DFT results

OH-terminated amorphous SiO2 (4.1 OH nm⁻²), reaction O-[C5H13O2Si]* + Mo(NtBu)2(NMe2)2 → O-Mo(NtBu)2(NMe2)* + [C5H13O2Si]NMe2 (Mo(NtBu)2(NMe2)2 = bis(tert-butylimido)bis(dimethylamido)molybdenum) at a full inhibitor layer of trimethoxy(propyl)silane (bound by Si(nPr)(OMe)3 + H* → SiC5H13O2* + CH4O; 2.8 per nm²), less one molecule per cell,, 1.45 nm² surface unit cell, gas-phase pressure of 10 Pa | transition-state theory on r2SCAN+rVV10 (remark: not checked against measurements; an unconfirmed saddle; one patch of a glass that a learned potential made; the slab has a lower form; with estimated vibrations) | log10 of the frequency factor for reaction of the adsorbed molecule in s⁻¹ at 250 °C: 9.9 | common logarithm of the forward reaction rate coefficient (per second, from the adsorbed state) at 250 °C: -12.2
amorphous Si3N4 with 4.3 NH2 and 4.3 NH per nm², reaction [C2H2N3]* + Ru(EtCp)2 → EtCp* + [C2H2N3]Ru(EtCp) (Ru(EtCp)2 = bis(ethylcyclopentadienyl)ruthenium) at a full inhibitor layer of 1,2,4-triazole (bound by triazole + NH2* → C2H2N3* + NH3; 3.4 per nm²), 1.16 nm² cell, gas at 10 Pa | transition-state theory on r2SCAN+rVV10 (remark: not checked against measurements; from a constrained structure, not a true saddle; its edge-sharing tetrahedra may be unusually reactive; one patch of a glass that a learned potential made; the slab has a lower form; with estimated vibrations) | log10 of the frequency factor for reaction of the adsorbed molecule in s⁻¹ at 250 °C: 12.9 | common logarithm of the forward reaction rate coefficient (per second, from the adsorbed state) at 250 °C: -34.7
bare (0001) face of ruthenium, reaction [S]* + Ru(EtCp)2 → EtCp* + [S]Ru(EtCp) (Ru(EtCp)2 = bis(ethylcyclopentadienyl)ruthenium) at a full inhibitor layer of benzenethiol (bound by PhSH → C6H5* + S* + ½ H2; 1.9 per nm²), 1.57 nm² surface unit cell, gas-phase pressure of 10 Pa | transition-state theory on r2SCAN+rVV10 (remark: not checked against measurements; from a constrained structure, not a true saddle; with estimated vibrations) | log10 of the frequency factor for reaction of the adsorbed molecule in s⁻¹ at 250 °C: 12.8 | common logarithm of the forward reaction rate coefficient (per second, from the adsorbed state) at 250 °C: -11.4
OH-terminated amorphous HfO2 (6.7 OH nm⁻²), reaction O-[C4H12NSi]* + HfCp2Me2 → O-Hf(C5H5)2Me* + [C4H12NSi]Me (HfCp2Me2 = bis(cyclopentadienyl)dimethylhafnium) at a full inhibitor layer of bis(dimethylamino)dimethylsilane (bound by SiMe2(NMe2)2 + H* → SiC4H12N* + C2H7N; 1.7 per nm²), 1.19 nm² surface unit cell, gas-phase pressure of 10 Pa | transition-state theory on r2SCAN+rVV10 (remark: not checked against measurements; a higher saddle may lie on the way; from a constrained structure, not a true saddle; one patch of a glass that a learned potential made; with estimated vibrations) | log10 of the frequency factor for reaction of the adsorbed molecule in s⁻¹ at 250 °C: 11.3 | common logarithm of the forward reaction rate coefficient (per second, from the adsorbed state) at 250 °C: -21.0
bare (110) face of molybdenum, reaction MoCl5 → MoCl4* + Cl* at a full inhibitor layer of HCOOH (bound by HCOOH → CHO2* + ½ H2; 7.2 per nm²), 1.54 nm² surface unit cell, gas-phase pressure of 10 Pa | transition-state theory on r2SCAN+rVV10 (remark: not checked against measurements; each molecule is taken to wait as the bound ion; the adsorbed precursor is ionized, so this holds only at about one per cell; the inhibitors move aside, over an unknown barrier; with estimated vibrations) | log10 of the frequency factor for reaction of the adsorbed molecule in s⁻¹ at 400 °C: 12.0 | common logarithm of the forward reaction rate coefficient (per second, from the adsorbed state) at 400 °C: -3.3
OH-terminated amorphous TiO2 (4.1 OH nm⁻²), reaction MoCl5 → MoCl4* + Cl* at a full inhibitor layer of ethanol (bound by EtOH + OH* → C2H5O* + H2O; 4.1 per nm²), less one molecule per cell,, 1.46 nm² surface unit cell, gas-phase pressure of 10 Pa | transition-state theory on r2SCAN+rVV10 (remark: not checked against measurements; from a constrained structure, not a true saddle; one patch of a glass that a learned potential made; the constraint may raise the top; with estimated vibrations) | log10 of the frequency factor for reaction of the adsorbed molecule in s⁻¹ at 400 °C: 13.2 | common logarithm of the forward reaction rate coefficient (per second, from the adsorbed state) at 400 °C: 11.2
bare W(110), reaction Mo(NtBu)2(NMe2)2 → Mo(NtBu)2(NMe2)* + NMe2* (Mo(NtBu)2(NMe2)2 = bis(tert-butylimido)bis(dimethylamido)molybdenum) at a full inhibitor layer of acetylacetone (enol) (bound by Hacac → C5H7O2* + ½ H2; 2.7 per nm²), 1.48 nm² cell, gas at 10 Pa | transition-state theory on r2SCAN+rVV10 (remark: not checked against measurements; from a constrained structure, not a true saddle; with estimated vibrations) | log10 of the frequency factor for reaction of the adsorbed molecule in s⁻¹ at 250 °C: 9.3 | common logarithm of the forward reaction rate coefficient (per second, from the adsorbed state) at 250 °C: -30.5
OH-terminated amorphous Al2O3 (7.2 OH nm⁻²), reaction [C4H4N]* + MoO2Cl2 → Cl* + [C4H4N]MoO2Cl at a full inhibitor layer of pyrrole (bound by pyrrole + OH* → C4H4N* + H2O; 2.7 per nm²), 1.11 nm² surface unit cell, gas-phase pressure of 10 Pa | transition-state theory on r2SCAN+rVV10 (remark: not checked against measurements; one patch of a glass that a learned potential made; the slab has a lower form; with estimated vibrations) | log10 of the frequency factor for reaction of the adsorbed molecule in s⁻¹ at 400 °C: 12.7 | common logarithm of the forward reaction rate coefficient (per second, from the adsorbed state) at 400 °C: 2.3